Computed values

Q: What does HISS give for Ni3Si2Ti (C2/m, No. 12) (at the lattice parameters of ZrNi3Si2)?
A: The density of states within about 0.4 eV of the Fermi level is 0.396 states/eV per atom.

Q: What does rVV10 give for C8H8O2Te2 (P-1, No. 2) (under 1.5 GPa pressure)?
A: The density of states within about 0.4 eV of the Fermi level is 0.100 states/eV per atom.

Q: What does rSCAN give for Al3As2B3N4 (P3m1, No. 156)?
A: The density of states within about 0.4 eV of the Fermi level is 0.093 states/eV per atom.

Q: What does r²SCAN give for FeMnSi2Y (F222, No. 22) (I-4m2 atomic arrangement)?
A: The density of states within about 0.4 eV of the Fermi level is 0.418 states/eV per atom, the spin polarisation near the Fermi level is -14.71 % and the largest spin moment on one atom is 2.717 μB.

Task: estimate the HSE result for uranium diarsenide (UAs2) (Pnma, No. 62) (+3.6% biaxial strain parallel to (100), zero out-of-plane strain).
Answer: density of states within about 0.4 eV of the Fermi level 0.114 states/eV per atom, spin polarisation near the Fermi level 36.70 % and largest spin moment on one atom 1.939 μB
Measurements on unstrained UAs2 (tetragonal, P4/nmm) find an ordered moment of 1.6 μB (for U, neutron diffraction).

Task: estimate the GGA-PBEsol result for AuCu5 (Pmmn, No. 59).
Answer: density of states within about 0.4 eV of the Fermi level 0.320 states/eV per atom

Task: estimate the mBEEF result for Ba6Zn2HgIn3 (Immm).
Answer: density of states within about 0.4 eV of the Fermi level 0.752 states/eV per atom

Task: estimate the r²SCAN result for Ca5Hg5LiSn (Imm2, No. 44) (at the lattice parameters of LiCa5Zn5Sn).
Answer: density of states within about 0.4 eV of the Fermi level 0.438 states/eV per atom

Q: What does SG4 give for Nb7Ta4 (P-1, No. 2) (under 9 GPa pressure)?
A: The density of states within about 0.4 eV of the Fermi level is 1.367 states/eV per atom.

Task: estimate the GGA-PBEsol result for Cr2IrO8Sb (Cmmm, No. 65).
Answer: density of states within about 0.4 eV of the Fermi level 0.272 states/eV per atom, spin polarisation near the Fermi level 78.61 % and largest spin moment on one atom 2.308 μB

Task: estimate the LDA result for AlLa12Sn3 (P4/mmm, No. 123) (at the lattice parameters of La12Zn3Al).
Answer: density of states within about 0.4 eV of the Fermi level 1.072 states/eV per atom

Task: estimate the WC result for CoNiSi4 (Pmmn, No. 59) (-1.5% (100) biaxial strain).
Answer: density of states within about 0.4 eV of the Fermi level 0.194 states/eV per atom, energy relative to the unstrained cell 6.008 meV/atom and mean in-plane stress, positive in tension -5.324 GPa